Calculated properties

Crystal  Method  Remark  Result
amorphous Si54Zr25Al21 oxynitride with 51% N  r²SCAN+rVV10  a learned potential made the glass  phonon heat capacity Cv(500 K) in the harmonic approximation 0.768 kJ/(kg K); phonon heat capacity Cv(600 K) in the harmonic approximation 0.813 kJ/(kg K)
amorphous Hf0.56Al0.24Y0.2O1.362N0.279  r²SCAN+rVV10  a learned potential made the glass  phonon heat capacity Cv(100 K) in the harmonic approximation 0.132 kJ/(kg K); phonon heat capacity Cv(150 K) in the harmonic approximation 0.199 kJ/(kg K); phonon heat capacity Cv(200 K) in the harmonic approximation 0.253 kJ/(kg K); phonon heat capacity Cv(250 K) in the harmonic approximation 0.295 kJ/(kg K); phonon heat capacity Cv(300 K) in the harmonic approximation 0.325 kJ/(kg K); phonon heat capacity Cv(400 K) in the harmonic approximation 0.365 kJ/(kg K)
amorphous 77.8HfO2–6.7Ta2O5–11.1ZrO2–4.4La2O3 (mol%)  r²SCAN+rVV10  a learned potential made the glass  phonon heat capacity Cv(100 K) in the harmonic approximation 0.122 kJ/(kg K); phonon heat capacity Cv(150 K) in the harmonic approximation 0.181 kJ/(kg K); phonon heat capacity Cv(200 K) in the harmonic approximation 0.227 kJ/(kg K); phonon heat capacity Cv(250 K) in the harmonic approximation 0.262 kJ/(kg K); phonon heat capacity Cv(300 K) in the harmonic approximation 0.287 kJ/(kg K); phonon heat capacity Cv(400 K) in the harmonic approximation 0.320 kJ/(kg K)
amorphous 31In2O3–27.8Ga2O3–41.3ZnO (mol%)  r²SCAN+rVV10  a learned potential made the glass  phonon heat capacity Cv(100 K) in the harmonic approximation 0.192 kJ/(kg K); phonon heat capacity Cv(150 K) in the harmonic approximation 0.278 kJ/(kg K); phonon heat capacity Cv(200 K) in the harmonic approximation 0.344 kJ/(kg K); phonon heat capacity Cv(250 K) in the harmonic approximation 0.392 kJ/(kg K); phonon heat capacity Cv(300 K) in the harmonic approximation 0.427 kJ/(kg K); phonon heat capacity Cv(400 K) in the harmonic approximation 0.470 kJ/(kg K)
amorphous Hf0.85Al0.15O1.353N0.382  r²SCAN+rVV10  a learned potential made the glass  phonon heat capacity Cv(500 K) in the harmonic approximation 0.330 kJ/(kg K); phonon heat capacity Cv(600 K) in the harmonic approximation 0.342 kJ/(kg K)
amorphous Sb15Te56S20Se9  r²SCAN+rVV10  a learned potential made the glass  phonon heat capacity Cv(100 K) in the harmonic approximation 0.187 kJ/(kg K); phonon heat capacity Cv(150 K) in the harmonic approximation 0.211 kJ/(kg K); phonon heat capacity Cv(200 K) in the harmonic approximation 0.223 kJ/(kg K); phonon heat capacity Cv(250 K) in the harmonic approximation 0.229 kJ/(kg K); phonon heat capacity Cv(300 K) in the harmonic approximation 0.232 kJ/(kg K); phonon heat capacity Cv(400 K) in the harmonic approximation 0.236 kJ/(kg K)
amorphous C62Si38 (mass density 2.324 g cm⁻³)  r²SCAN+rVV10  a learned potential made the glass  phonon heat capacity Cv(500 K) in the harmonic approximation 1.06 kJ/(kg K); phonon heat capacity Cv(600 K) in the harmonic approximation 1.14 kJ/(kg K)
amorphous 53.8Ta2O5–26.2HfO2–20TiO2 (mol%)  r²SCAN+rVV10  a learned potential made the glass  phonon heat capacity Cv(100 K) in the harmonic approximation 0.132 kJ/(kg K); phonon heat capacity Cv(150 K) in the harmonic approximation 0.194 kJ/(kg K); phonon heat capacity Cv(200 K) in the harmonic approximation 0.242 kJ/(kg K); phonon heat capacity Cv(250 K) in the harmonic approximation 0.279 kJ/(kg K); phonon heat capacity Cv(300 K) in the harmonic approximation 0.307 kJ/(kg K); phonon heat capacity Cv(400 K) in the harmonic approximation 0.343 kJ/(kg K)
amorphous Al71Si16Ba8Sr5 oxide  r²SCAN+rVV10  a learned potential made the glass  phonon heat capacity Cv(500 K) in the harmonic approximation 0.824 kJ/(kg K); phonon heat capacity Cv(600 K) in the harmonic approximation 0.867 kJ/(kg K)
amorphous Co81B10P9  r2SCAN  a learned potential made the glass  phonon heat capacity Cv(500 K) in the harmonic approximation 0.461 kJ/(kg K); phonon heat capacity Cv(600 K) in the harmonic approximation 0.467 kJ/(kg K)
amorphous 61SiO2–18.8Al2O3–11Li2O–9.1BaO (mol%)  r²SCAN+rVV10  a learned potential made the glass  phonon heat capacity Cv(100 K) in the harmonic approximation 0.260 kJ/(kg K); phonon heat capacity Cv(150 K) in the harmonic approximation 0.407 kJ/(kg K); phonon heat capacity Cv(200 K) in the harmonic approximation 0.530 kJ/(kg K); phonon heat capacity Cv(250 K) in the harmonic approximation 0.630 kJ/(kg K); phonon heat capacity Cv(300 K) in the harmonic approximation 0.712 kJ/(kg K); phonon heat capacity Cv(400 K) in the harmonic approximation 0.832 kJ/(kg K)
amorphous Ga85Si15 oxide  r²SCAN+rVV10  a learned potential made the glass  phonon heat capacity Cv(100 K) in the harmonic approximation 0.208 kJ/(kg K); phonon heat capacity Cv(150 K) in the harmonic approximation 0.314 kJ/(kg K); phonon heat capacity Cv(200 K) in the harmonic approximation 0.399 kJ/(kg K); phonon heat capacity Cv(250 K) in the harmonic approximation 0.465 kJ/(kg K); phonon heat capacity Cv(300 K) in the harmonic approximation 0.516 kJ/(kg K); phonon heat capacity Cv(400 K) in the harmonic approximation 0.584 kJ/(kg K)
amorphous Ge27As22Se51  r²SCAN+rVV10  a learned potential made the glass  phonon heat capacity Cv(500 K) in the harmonic approximation 0.320 kJ/(kg K); phonon heat capacity Cv(600 K) in the harmonic approximation 0.322 kJ/(kg K)
amorphous 67SiO2–26.6ZnO–6.4Al2O3 (mol%)  r²SCAN+rVV10  a learned potential made the glass  phonon heat capacity Cv(500 K) in the harmonic approximation 0.845 kJ/(kg K); phonon heat capacity Cv(600 K) in the harmonic approximation 0.894 kJ/(kg K)
amorphous La38Nb34Hf28 oxide  r²SCAN+rVV10  a learned potential made the glass  phonon heat capacity Cv(500 K) in the harmonic approximation 0.404 kJ/(kg K); phonon heat capacity Cv(600 K) in the harmonic approximation 0.416 kJ/(kg K)
amorphous 84.4GeO2–10.4Ga2O3–5.2Ta2O5 (mol%)  r²SCAN+rVV10  a learned potential made the glass  phonon heat capacity Cv(100 K) in the harmonic approximation 0.206 kJ/(kg K); phonon heat capacity Cv(150 K) in the harmonic approximation 0.295 kJ/(kg K); phonon heat capacity Cv(200 K) in the harmonic approximation 0.365 kJ/(kg K); phonon heat capacity Cv(250 K) in the harmonic approximation 0.420 kJ/(kg K); phonon heat capacity Cv(300 K) in the harmonic approximation 0.463 kJ/(kg K); phonon heat capacity Cv(400 K) in the harmonic approximation 0.524 kJ/(kg K)
amorphous Sb35As20Sn15Se30  r²SCAN+rVV10  a learned potential made the glass  phonon heat capacity Cv(100 K) in the harmonic approximation 0.196 kJ/(kg K); phonon heat capacity Cv(150 K) in the harmonic approximation 0.223 kJ/(kg K); phonon heat capacity Cv(200 K) in the harmonic approximation 0.235 kJ/(kg K); phonon heat capacity Cv(250 K) in the harmonic approximation 0.241 kJ/(kg K); phonon heat capacity Cv(300 K) in the harmonic approximation 0.244 kJ/(kg K); phonon heat capacity Cv(400 K) in the harmonic approximation 0.247 kJ/(kg K)
amorphous C92H8 (mass density 2.359 g cm⁻³)  r²SCAN+rVV10  a learned potential made the glass  phonon heat capacity Cv(100 K) in the harmonic approximation 0.119 kJ/(kg K); phonon heat capacity Cv(150 K) in the harmonic approximation 0.264 kJ/(kg K); phonon heat capacity Cv(200 K) in the harmonic approximation 0.432 kJ/(kg K); phonon heat capacity Cv(250 K) in the harmonic approximation 0.608 kJ/(kg K); phonon heat capacity Cv(300 K) in the harmonic approximation 0.778 kJ/(kg K); phonon heat capacity Cv(400 K) in the harmonic approximation 1.08 kJ/(kg K)
amorphous Ge22Sb20Te33Se25  r²SCAN+rVV10  a learned potential made the glass  phonon heat capacity Cv(100 K) in the harmonic approximation 0.191 kJ/(kg K); phonon heat capacity Cv(150 K) in the harmonic approximation 0.216 kJ/(kg K); phonon heat capacity Cv(200 K) in the harmonic approximation 0.227 kJ/(kg K); phonon heat capacity Cv(250 K) in the harmonic approximation 0.233 kJ/(kg K); phonon heat capacity Cv(300 K) in the harmonic approximation 0.236 kJ/(kg K); phonon heat capacity Cv(400 K) in the harmonic approximation 0.239 kJ/(kg K)
amorphous Sb39Se61  r²SCAN+rVV10  a learned potential made the glass  phonon heat capacity Cv(500 K) in the harmonic approximation 0.257 kJ/(kg K); phonon heat capacity Cv(600 K) in the harmonic approximation 0.258 kJ/(kg K)
amorphous 47.1In2O3–29.4SiO2–23.5ZnO (mol%)  r²SCAN+rVV10  a learned potential made the glass  phonon heat capacity Cv(500 K) in the harmonic approximation 0.487 kJ/(kg K); phonon heat capacity Cv(600 K) in the harmonic approximation 0.504 kJ/(kg K)
amorphous 79.3SiO2–11.7B2O3–8.9CaO (mol%)  r²SCAN+rVV10  a learned potential made the glass; the cells have voids  phonon heat capacity Cv(500 K) in the harmonic approximation 0.996 kJ/(kg K); phonon heat capacity Cv(600 K) in the harmonic approximation 1.07 kJ/(kg K)
amorphous Si77H23 (mass density 2.113 g cm⁻³)  r²SCAN+rVV10  a learned potential made the glass  phonon heat capacity Cv(500 K) in the harmonic approximation 0.952 kJ/(kg K); phonon heat capacity Cv(600 K) in the harmonic approximation 0.990 kJ/(kg K)
amorphous 66.7Ta2O5–33.3HfO2 (mol%)  r²SCAN+rVV10  a learned potential made the glass  phonon heat capacity Cv(100 K) in the harmonic approximation 0.126 kJ/(kg K); phonon heat capacity Cv(150 K) in the harmonic approximation 0.183 kJ/(kg K); phonon heat capacity Cv(200 K) in the harmonic approximation 0.227 kJ/(kg K); phonon heat capacity Cv(250 K) in the harmonic approximation 0.261 kJ/(kg K); phonon heat capacity Cv(300 K) in the harmonic approximation 0.287 kJ/(kg K); phonon heat capacity Cv(400 K) in the harmonic approximation 0.321 kJ/(kg K)
amorphous Si0.53Al0.24B0.18Zr0.05O1.258N0.355  r²SCAN+rVV10  a learned potential made the glass  phonon heat capacity Cv(100 K) in the harmonic approximation 0.237 kJ/(kg K); phonon heat capacity Cv(150 K) in the harmonic approximation 0.387 kJ/(kg K); phonon heat capacity Cv(200 K) in the harmonic approximation 0.518 kJ/(kg K); phonon heat capacity Cv(250 K) in the harmonic approximation 0.630 kJ/(kg K); phonon heat capacity Cv(300 K) in the harmonic approximation 0.725 kJ/(kg K); phonon heat capacity Cv(400 K) in the harmonic approximation 0.867 kJ/(kg K)
amorphous Fe74Si16Ta10  r2SCAN  a learned potential made the glass  phonon heat capacity Cv(500 K) in the harmonic approximation 0.376 kJ/(kg K); phonon heat capacity Cv(600 K) in the harmonic approximation 0.381 kJ/(kg K)
amorphous Ge12Si8Te80  r²SCAN+rVV10  a learned potential made the glass  phonon heat capacity Cv(100 K) in the harmonic approximation 0.173 kJ/(kg K); phonon heat capacity Cv(150 K) in the harmonic approximation 0.194 kJ/(kg K); phonon heat capacity Cv(200 K) in the harmonic approximation 0.204 kJ/(kg K); phonon heat capacity Cv(250 K) in the harmonic approximation 0.209 kJ/(kg K); phonon heat capacity Cv(300 K) in the harmonic approximation 0.213 kJ/(kg K); phonon heat capacity Cv(400 K) in the harmonic approximation 0.216 kJ/(kg K)
amorphous 72SiO2–28BaO (mol%)  r²SCAN+rVV10  a learned potential made the glass  phonon heat capacity Cv(500 K) in the harmonic approximation 0.642 kJ/(kg K); phonon heat capacity Cv(600 K) in the harmonic approximation 0.677 kJ/(kg K)
amorphous W40Ni25P25Si10  r2SCAN  a learned potential made the glass  phonon heat capacity Cv(500 K) in the harmonic approximation 0.243 kJ/(kg K); phonon heat capacity Cv(600 K) in the harmonic approximation 0.245 kJ/(kg K)
amorphous 51.8ZrO2–20.5Ta2O5–27.7HfO2 (mol%)  r²SCAN+rVV10  a learned potential made the glass  phonon heat capacity Cv(500 K) in the harmonic approximation 0.397 kJ/(kg K); phonon heat capacity Cv(600 K) in the harmonic approximation 0.411 kJ/(kg K)
amorphous Ta80Pb20 oxide  r²SCAN+rVV10  a learned potential made the glass  phonon heat capacity Cv(100 K) in the harmonic approximation 0.129 kJ/(kg K); phonon heat capacity Cv(150 K) in the harmonic approximation 0.181 kJ/(kg K); phonon heat capacity Cv(200 K) in the harmonic approximation 0.220 kJ/(kg K); phonon heat capacity Cv(250 K) in the harmonic approximation 0.250 kJ/(kg K); phonon heat capacity Cv(300 K) in the harmonic approximation 0.272 kJ/(kg K); phonon heat capacity Cv(400 K) in the harmonic approximation 0.302 kJ/(kg K)
amorphous 35.7Ta2O5–57.1TiO2–7.1Bi2O3 (mol%)  r²SCAN+rVV10  a learned potential made the glass  phonon heat capacity Cv(500 K) in the harmonic approximation 0.424 kJ/(kg K); phonon heat capacity Cv(600 K) in the harmonic approximation 0.440 kJ/(kg K)